anatase TiO2 with 1 La for Ti and 1 F for O in 16 formula units, lowest arrangement found, stress-free, space group Pm, the ideal anatase cell's axes a ≤ b by PBEsol on r2SCAN+rVV10 geometries (remark: not checked against measurements) -> mean Born effective charge of O along a -3.19 e, mean Born effective charge of O along b -3.01 e, mean Born effective charge of O along c -2.79 e, mean Born effective charge of F along a -0.90 e, mean Born effective charge of F along b -3.54 e, mean Born effective charge of F along c -0.89 e
ZnO [P63mc], Se replacing O at the I_1 fault, (0001) plane,, in the q = 0 charge state by DFT-r2SCAN -> Bader charge of Se (on the site nearest the fault plane) -0.88 e, distance from Se to its nearest atom (on the site nearest the fault plane) 2.331 Å, Bader charge of Se (far from the fault) -0.88 e, distance from Se to its nearest atom (far from the fault) 2.331 Å, relaxation volume (far from the fault) 15.4 Å³